Cu₄InLa [F4̄3m, no. 216] by PET-OMat-S (machine-learned potential) → shear modulus (Hill average) 34.77 GPa, Young's modulus (Hill average) 91.66 GPa, elastic constant C11 117.4 GPa, elastic constant C12 67.31 GPa, elastic constant C44 43.32 GPa, Poisson's ratio (Hill average) 0.318
KLaSeTe [R3m, no. 160] by PET-OMAD-S (machine-learned potential) → shear modulus (Hill average) 12.37 GPa, Young's modulus (Hill average) 32.45 GPa, elastic constant C11 46.33 GPa, elastic constant C12 20.78 GPa, elastic constant C13 20.68 GPa, elastic constant C33 41.30 GPa
Ba2AgAuAs2 [P-6m2] by SevenNet-0 (machine-learned potential) → shear modulus (Hill average) 18.97 GPa, Young's modulus (Hill average) 49.86 GPa, elastic constant C11 86.49 GPa, elastic constant C12 45.59 GPa, elastic constant C13 25.64 GPa, elastic constant C33 55.04 GPa
N₂SZr₃ [P6₃/mmc, no. 194] by MACE-MPA-0 (machine-learned potential) → shear modulus (Hill average) 109.0 GPa, Young's modulus (Hill average) 277.5 GPa, elastic constant C11 338.7 GPa, elastic constant C12 131.1 GPa, elastic constant C13 141.9 GPa, elastic constant C33 325.6 GPa
Ge₃S₈Sn [P1, no. 1] by DFT-PBEsol → shear modulus (Hill average) 10.80 GPa, Young's modulus (Hill average) 26.69 GPa, highest zone-centre vibration of the computed cell 412.3 cm⁻¹, energy of mixing from SnS2 and GeS2 in the P21 structure -6.581 meV/atom, Poisson's ratio (Hill average) 0.236, longitudinal speed of sound in a polycrystal 3.087 km/s
Au₄Mg₂S₃Se₅ [P1, no. 1] by DFT-PBEsol → shear modulus (Hill average) 24.67 GPa, Young's modulus (Hill average) 65.49 GPa, highest zone-centre vibration of the computed cell 350.0 cm⁻¹, energy of mixing from MgAu2Se4 and MgAu2S4 in the I41/a structure 3.843 meV/atom, Poisson's ratio (Hill average) 0.327, longitudinal speed of sound in a polycrystal 3.544 km/s
Ba₂HfO₆Pt [Fm3̄m, no. 225] by DFT (LDA) → shear modulus (Hill average) 109.3 GPa, Young's modulus (Hill average) 277.0 GPa, elastic constant C11 401.6 GPa, elastic constant C12 95.85 GPa, elastic constant C44 87.13 GPa
bismuth phosphate [Cmcm, no. 63] by DFT-PBEsol → shear modulus (Hill average) 34.39 GPa, Young's modulus (Hill average) 90.63 GPa, Poisson's ratio (Hill average) 0.318, longitudinal speed of sound in a polycrystal 4.511 km/s, transverse speed of sound in a polycrystal 2.332 km/s
Pb4CdSe2Te3 [R3m] by MACE-MPA-0 (machine-learned potential) → shear modulus (Hill average) 13.75 GPa, Young's modulus (Hill average) 37.08 GPa, elastic constant C11 56.10 GPa, elastic constant C12 36.03 GPa, elastic constant C13 30.99 GPa, elastic constant C33 59.06 GPa
In2Al4N3P3 [P3m1] by MACE-MPA-0 (machine-learned potential) → shear modulus (Hill average) 39.97 GPa, Young's modulus (Hill average) 106.0 GPa, elastic constant C11 153.8 GPa, elastic constant C12 75.96 GPa, elastic constant C13 67.76 GPa, elastic constant C33 184.2 GPa
InPd₅ [R32, no. 155] by PET-MAD-S 1.6 (machine-learned potential) → shear modulus (Hill average) 39.72 GPa, Young's modulus (Hill average) 109.6 GPa, elastic constant C11 213.7 GPa, elastic constant C12 130.6 GPa, elastic constant C13 110.2 GPa, elastic constant C33 233.9 GPa
SrGaTaO5 [C2/c] by SevenNet-l3i5 (machine-learned potential) → shear modulus (Hill average) 48.30 GPa, Young's modulus (Hill average) 126.3 GPa, Poisson's ratio (Hill average) 0.308, longitudinal speed of sound in a polycrystal 5.319 km/s, transverse speed of sound in a polycrystal 2.804 km/s, elastic Debye temperature 386.1 K